Simulation summary

GaAlNAs (space group P3m1), (11-20) surface, 3.6 Å film; PBE+D3(BJ); ionization potential (IP) 5.5 eV
Ga₃PAs₂ (space group Imm2), (0 1 0) surface, 17.8-Å-thick slab; SCAN; ionization potential (IP) 5.2 eV
CdCl2-type CoCl₂ (space group R-3m), nanosheet, 3-layer slab; rev-vdW-DF2 (remark: doubtful: the run may have ended in a false, metastable or unconverged electronic or spin state); ionization potential (IP) 6.4 eV
CdCl₂ (space group R-3m), nanosheet, 3-layer slab; HSE06@PBE; ionization potential (IP) 8.9 eV